Calculated properties

With hybrid DFT (HSE06), we obtain for a neutral vacant P site (Va_P) in rhombohedral K4PtP2 [R-3m] (28-atom supercell, elemental reference states) (remark: doubtful: it includes the strain energy of another functional's geometry) an energy of formation of 1.6 eV. With r2SCAN+D3(BJ)-ATM, we obtain for a neutral H interstitial (H_i) in trigonal CsRbCdHgSb2 [P3m1] (24-atom supercell, elemental reference states) (remark: doubtful: it includes the strain energy of another functional's geometry) an energy of formation of 0.9 eV. With DFT (r2SCAN), we obtain for a neutral S vacancy (next to 3 Hf, 3 S and 1 Zr) in HfZr2S6 [P-3m1] (36-atom cell, from the pure elements) an energy of formation of -0.8 eV. Calculations on a neutral vacant Al site (Va_Al) in rhombohedral Ca2Rh3Al [R-3m] (24-atom supercell, elemental reference states) with PET-OMat-S (machine-learned potential) yield an energy of formation of 2.9 eV. Calculations on a neutral O vacancy in Ba2OsInO6 [Fm-3m] (40-atom cell, from the pure elements) with GAM (remark: not the ground state; doubtful: it includes the strain energy of another functional's geometry) yield an energy of formation of 3.7 eV. With DFT (PBEsol), we obtain for a neutral vacant Rh site (Va_Rh) (next to 2 Pd, 8 Rh and 2 Ru) in tetragonal RuRh6Pd [P4/mmm] (32-atom supercell, elemental reference states) an energy of formation of 2.1 eV. With DFT (PBEsol), we obtain for neutral antisite Mg on the Zn sublattice (Mg_Zn) (next to 2 Se and 2 Te) in orthorhombic MgZn3Se3Te [Amm2] (32-atom supercell, elemental reference states) an energy of formation of -0.8 eV. With DFT (PBEsol), we obtain for a neutral vacant Ru site (Va_Ru) in tetragonal Ti2MoRu [P4/mmm] (32-atom supercell, elemental reference states) an energy of formation of 3.2 eV. With DFT (r2SCAN), we obtain for a neutral vacant H site (Va_H) (11-fold site) in rhombohedral Ac2SH4 [R-3m] (49-atom supercell, elemental reference states) an energy of formation of 1.2 eV. Calculations on a neutral Sn vacancy in SnSi3C2Ge2 [C2] (32-atom cell, from the pure elements) with DFT-LDA (remark: doubtful: it includes the strain energy of another functional's geometry) yield an energy of formation of 2.4 eV. Calculations on a neutral O interstitial (O_i) in rhombohedral Y2SbTe [R-3m] (28-atom supercell, elemental reference states) with DFT (r2SCAN) yield an energy of formation of -4.0 eV. With BLYP, we obtain for a neutral vacant In site (Va_In) (site 1 of 2) in trigonal In5AlAs6 [P31m] (36-atom supercell, elemental reference states) (remark: doubtful: it includes the strain energy of another functional's geometry) an energy of formation of 2.3 eV. With BEEF-vdW, we obtain for a neutral F vacancy (site 1 of 3) in AgCu4F8 [C2/m] (26-atom cell, from the pure elements) (remark: doubtful: it includes the strain energy of another functional's geometry) an energy of formation of 2.9 eV. With DFT (r2SCAN), we obtain for a neutral Cs vacancy (8-fold site) in Cs3AgF4 [Immm] (32-atom cell, from the pure elements) an energy of formation of 4.4 eV. With DFT (PBEsol), we obtain for a neutral vacant Ac site (Va_Ac) in monoclinic Cs2AcLaS4 [P2/m] (32-atom supercell, elemental reference states) an energy of formation of 10.1 eV. With hybrid DFT (HSE06), we obtain for a neutral Si vacancy (site 7 of 8) in SnGeSi4 [P3m1] (36-atom cell, from the pure elements) (remark: doubtful: it includes the strain energy of another functional's geometry) an energy of formation of 1.6 eV. With DFT (PBEsol), we obtain for a neutral Sn-on-Ti antisite (site 3 of 3) in Ti5Ga2Sn [Fmmm] (32-atom cell, from the pure elements) an energy of formation of 0.9 eV. With DFT (PBEsol), we obtain for a neutral vacant S site (Va_S) (site 2 of 8) in trigonal Cd3ZnS4 [P3m1] (48-atom supercell, elemental reference states) an energy of formation of 2.5 eV. With DFT (r2SCAN), we obtain for neutral antisite Se on the S sublattice (Se_S) (site 1 of 3) in monoclinic Zn6S5Se [C2] (36-atom supercell, elemental reference states) an energy of formation of 0.3 eV. With PET-OMat-S (machine-learned potential), we obtain for a neutral vacant Nb site (Va_Nb) in tetragonal YNb2Pd9 [P4/mmm] (24-atom supercell, elemental reference states) an energy of formation of 1.3 eV. With MS0, we obtain for a neutral vacant Gd site (Va_Gd) in rhombohedral KGdS2 [R-3m] (28-atom supercell, elemental reference states) (remark: doubtful: it includes the strain energy of another functional's geometry) an energy of formation of 10.1 eV. Calculations on neutral antisite Ni on the Al sublattice (Ni_Al) (next to 6 Al, 6 Ni and 2 Rh) in orthorhombic RhNi4CuAl6 [Amm2] (24-atom supercell, elemental reference states) with r2SCAN+rVV10 yield an energy of formation of 1.4 eV. Calculations on a neutral vacant Sr site (Va_Sr) (8-fold site) in monoclinic Sr2ZnIn2 [C2/m] (30-atom supercell, elemental reference states) with DFT (PBEsol) yield an energy of formation of 2.2 eV. Calculations on a neutral H interstitial in Ca2MnPd9 [P4/mmm] (24-atom cell, from the pure elements) with TM (remark: doubtful: it includes the strain energy of another functional's geometry) yield an energy of formation of -0.6 eV. With DFT (r2SCAN), we obtain for neutral antisite Cr on the Ta sublattice (Cr_Ta) in tetragonal Ta2CrPd9 [P4/mmm] (24-atom supercell, elemental reference states) an energy of formation of 0.8 eV. With DFT (PBEsol), we obtain for neutral antisite W on the Ta sublattice (W_Ta) (12-fold site) in orthorhombic Ta2NbW5 [Pmm2] (32-atom supercell, elemental reference states) an energy of formation of -0.2 eV. With DFT (r2SCAN), we obtain for a neutral vacant La site (Va_La) in hexagonal LaPtSb [P63mc] (24-atom supercell, elemental reference states) (remark: doubtful) an energy of formation of 4.6 eV. Calculations on a neutral B interstitial (B_i) in hexagonal Y8Ru [P-62m] (Y-rich environment, 27 atoms per supercell) with PET-OMat-S (machine-learned potential) yield an energy of formation of 0.4 eV. With MACE-MPA-0 (machine-learned potential), we obtain for a neutral Pt vacancy (site 3 of 3) in Fe6Pt5Ni [Immm] (36-atom cell, from the pure elements) an energy of formation of 2.1 eV. Calculations on neutral antisite Nb on the Hf sublattice (Nb_Hf) (site 1 of 2) in rhombohedral Hf2NbCr2C5 [R3m] (40-atom supercell, elemental reference states) with DFT (PBEsol) (remark: doubtful) yield an energy of formation of 0.5 eV. With DFT-LDA, we obtain for a neutral Sc vacancy in Sc3Ru2IrAl3 [P-62m] (27-atom cell, from the pure elements) (remark: doubtful: it includes the strain energy of another functional's geometry) an energy of formation of 4.1 eV. With hybrid DFT (HSE06), we obtain for a neutral C interstitial in VNbMo2O10 [P4mm] (28-atom cell, from the pure elements) (remark: doubtful: it includes the strain energy of another functional's geometry) an energy of formation of 4.3 eV.